Rb7AuO2I2 in Imm2 by r²SCAN+rVV10 → formation energy -1.10 eV/atom
6H-Ba<sub>3</sub>CaRu<sub>2</sub>O<sub>9</sub> by r2SCAN → mean Bader basin volume (Ba) 23.2 Å³, mean Bader basin volume (Ca) 10.5 Å³, mean Bader basin volume (Ru) 9.6 Å³, mean Bader basin volume (O) 13.4 Å³
Tl2Zn(SO4)2·6H2O in P21/c by r2SCAN → electron density of states mass 1.0 m_e, effective density of conduction states at 300 K 2.7e+19 per cm³, distance to the next conduction band 0.08 eV, hole mass 7.6 m_e, hole density of states mass 7.8 m_e, effective density of valence states at 300 K 5.5e+20 per cm³
RbCdHfF<sub>7</sub> in #63 by HSE06 → calculated least direct gap 7.44 eV, calculated band gap with spin-orbit coupling 7.44 eV, calculated least direct gap with spin-orbit coupling 7.44 eV
MgPd2Zn5 in Pbam by r2SCAN → states at the Fermi level 0.28 per eV per atom
As2P in C2/m by HSE06 → calculated least direct gap 1.60 eV, calculated band gap with spin-orbit coupling 1.47 eV
SrAgSb in #194 by r2SCAN → r2SCAN gap without the coupling 0.22 eV
YNi<sub>2</sub>Ga<sub>3</sub> in #63 by r2SCAN → interband ε2 (3 eV) 14, interband ε2 (5 eV) 11